Calculated properties

| formula | symmetry | system | functional | remark | result |
|---|---|---|---|---|---|
| monoclinic C₄Nb₅Ti | C2/m | - | r²SCAN | - | atomic volume 12.9 Å^3/atom |
| monoclinic OsSbTe | P2₁/c | - | HSE | - | calculated band gap 1.46 eV |
| Li5VSi2O8 | C2 | - | r2SCAN+U | - | bulk modulus K 80 GPa |
| triclinic O₁₂Y₄Zr₃ | P-1 | - | r2SCAN+rVV10 | - | calculated density 5.46 g/cm³; E_hull (compound itself excluded from the hull) -11 meV atom⁻¹; E_coh per atom 7.56 eV per atom |
| trigonal S₂Sc₂Te | P-3m1 | - | Boltzmann equation in r2SCAN+rVV10 | - | relative coherence contribution to the lattice thermal conductivity at 300 K (BTE, r2SCAN) 1.00 %; lattice thermal conductivity anisotropy ratio κ_max/κ_min at 300 K (BTE, r2SCAN) 4.62; κ_lat along the lowest-conductivity axis (T = 300 K, BTE, r²SCAN) 1.76 W/m·K; average phonon linewidth-to-frequency ratio at 300 K from the Boltzmann transport equation with r2SCAN 1.20 %; average lattice thermal conductivity at 300 K (r2SCAN+rVV10) 6 W/m·K |
| orthorhombic AlHoMn | Imma | - | r²SCAN | 4f moments left out | largest atomic magnetic moment 3.75 μ_B; μ0M 0.00 T; absolute value of the spin polarization at EF 0.00 %; ferromagnetic stabilization energy relative to the lowest competing magnetic order -61 meV per magnetic atom |
| hexagonal BeNaSb | P6₃/mmc | - | HSE | - | calculated band gap 1.49 eV |
| BaSr2Y2Cu2PtO10 | Cm | - | Boltzmann equation in r2SCAN+U | - | coherence fraction κC/κL at 300 K (r2SCAN+U, BTE) 21.75 %; mean phonon Γ/ω at 300 K (r2SCAN+U BTE) 3.39 % |
| monoclinic Mg₃N₄SnSr | Cm | - | r2SCANh | - | atomic volume 14.0 Å^3/atom |
| tetragonal B₂CoMn₂ | P4/mbm | - | r²SCAN | - | ΔHf -0.40 eV per atom |
| hexagonal Al₃Sr | P6₃/mmc | - | r²SCAN | - | ΔHf -0.23 eV per atom |
| tetragonal Be₂CuGaS₄ | I-4 | (110) surface | r²SCAN | - | E_surf 1.11 J/m2 |
| hexagonal CsO₂Tl | P6₃/mmc | - | r²SCAN | - | lattice contribution to the thermal conductivity along a at 300 K (Boltzmann transport, r2SCAN functional) 3.49 W/m·K; lattice thermal conductivity along the b axis at 300 K (BTE, r2SCAN) 3.49 W/m·K; lattice thermal conductivity along the c axis at 300 K (BTE, r2SCAN) 2.20 W/m·K; κ-weighted median phonon MFP (r2SCAN, BTE, 300 K) 7.6 nm; average lattice thermal conductivity κL at 300 K without isotope scattering (Boltzmann transport equation, r2SCAN) 3.06 W/m·K; proportion of heat-carrying phonon scattering due to four-phonon interactions in an r2SCAN BTE calculation at 300 K 8.0 % |
| rhombohedral NaSe₂Y | R-3m | temperature: 300 | r²SCAN | - | lattice thermal conductivity along the c axis at 300 K (BTE, r2SCAN) 1.74 W/m·K |
| yavapaiite-type BaO₈P₂Sn | - | - | DD-r2SCANH with spin-orbit coupling | - | excess of the smallest direct bandgap over the fundamental bandgap at the DD-r2SCANH level 0.19 eV |
| trigonal InSiTe₃ | P-31m | - | an optimally tuned hybrid (PBE-based) | - | tuned amount of Fock exchange in the short range 23.3 %; spread Ω of the Wannier function used in the optimal tuning 6.82 Å² |